DFT results

According to r2SCAN+rVV10, Nb2S6Ta (#12) has a density of states at the Fermi level with spin-orbit coupling of 0.41 per eV per atom and a spin-orbit-corrected cohesive energy E_coh of 5.59 eV/atom. According to r2SCAN, Cu10Ga34Ta7 (#65) has a density of states at the Fermi level with spin-orbit coupling of 0.23 per eV per atom. According to r2SCAN, Zr5Ru6Sn (Immm) has a density of states at the Fermi level with spin-orbit coupling of 0.14 per eV per atom. At the r2SCAN level, Al2HfPd4Y (#187) shows a density of states at the Fermi level with spin-orbit coupling of 0.60 per eV per atom. According to r2SCAN, Tl3Cu2PdF9 (P-3m1) has a density of states at the Fermi level with spin-orbit coupling of 0.19 per eV per atom. According to r2SCAN+rVV10, ordered PtTe1.5S0.5 (#12) has a density of states at the Fermi level with spin-orbit coupling of 0.25 per eV per atom. At the r2SCAN level, Ho2Rh3Sn5 (#36) shows a density of states at the Fermi level with spin-orbit coupling of 0.39 per eV per atom. According to r2SCAN, Ge3IrYb (#107) has a density of states at the Fermi level with spin-orbit coupling of 0.78 per eV per atom. At the r2SCAN level, F12KTl4 (#204) shows a density of states at the Fermi level with spin-orbit coupling of 0.07 per eV per atom. According to r2SCAN, Al3Hf2Sc3 (#71) has a density of states at the Fermi level with spin-orbit coupling of 0.55 per eV per atom and a spin-orbit-corrected cohesive energy E_coh of 4.68 eV/atom. At the r2SCAN level, MnTaZr2 (#99) shows a density of states at the Fermi level with spin-orbit coupling of 1.03 per eV per atom and a spin-orbit-corrected cohesive energy E_coh of 5.40 eV/atom. At the r2SCAN level, AcCuGa6 (P4/mmm) shows a density of states at the Fermi level with spin-orbit coupling of 0.19 per eV per atom. According to r2SCAN, HfLaZn17 (#160) has a density of states at the Fermi level with spin-orbit coupling of 0.18 per eV per atom and a spin-orbit-corrected cohesive energy E_coh of 2.04 eV/atom. According to r2SCAN, Ca4Pt3Ag (R-3m) has a density of states at the Fermi level with spin-orbit coupling of 0.24 per eV per atom. At the r2SCAN level, Ca2IrPdSn4 (#38) shows a density of states at the Fermi level with spin-orbit coupling of 0.36 per eV per atom. At the r2SCAN level, NdSnZn (#194) shows a density of states at the Fermi level with spin-orbit coupling of 0.18 per eV per atom.